{"compound": "InBN2", "space_group": "P-4m2", "method": "r2SCAN meta-GGA", "hole mass (harmonic mean over directions) [m_e]": 0.345}
{"compound": "ordered Sn0.25Si0.75O2", "space_group": "Immm, No. 71", "method": "DFT (PBEsol)", "hole mass (harmonic mean over directions) [m_e]": 1.316, "shear modulus (Hill average) [GPa]": 149.6, "Young's modulus (Hill average) [GPa]": 375.6, "highest zone-centre vibration of the computed cell [cm⁻¹]": 911.7, "Poisson's ratio (Hill average)": 0.256, "longitudinal speed of sound in a polycrystal [km/s]": 9.431}